Computed values

| Crystal | Case | Functional | Remark | Result |
|---|---|---|---|---|
| atomic N adsorbed on fluorinated β-Ga2O3(010), with 2.9 terminal F and 8.7 bridging F per nm² | coverage of 0.73 nm⁻² | r2SCAN+rVV10 | the surface is metastable, as it has a lower form; a bond of the surface opens | shortest bond from adsorbate N to surface Ga 1.90 Å; shortest bond from adsorbate N to surface O 1.35 Å |
| NH₃ on GaAs(110) where each outermost Ga holds one OH and each outermost As holds one H | intact molecule, surface coverage 0.74 nm^-2 | r2SCAN+rVV10 | the surface is metastable, as it has a lower form; at best metastable, as a reacted form is lower in r2SCAN+rVV10; a bond of the surface opens | shortest bond from adsorbate N to surface Ga 2.06 Å; shortest hydrogen bond (N-H···O, from the adsorbate's H to the acceptor) 1.76 Å; largest change in N-H bond length on adsorption 0.031 Å |
| SiH3(NMe2) adsorbed on amorphous InGaZnO4 with 6.9 OH per nm² | intact molecule, surface coverage 0.86 nm^-2 | r2SCAN+rVV10 | partly dissociated, with a bond stretched by over 18%; one small patch, and a learned potential made the glass; the surface is metastable, as it has a lower form | shortest bond from adsorbate N to surface Ga 1.95 Å; shortest bond from adsorbate Si to surface O 1.72 Å; largest change in Si-N bond length on adsorption 0.353 Å; largest change in Si-H bond length on adsorption 0.071 Å; largest change in C-N bond length on adsorption 0.021 Å |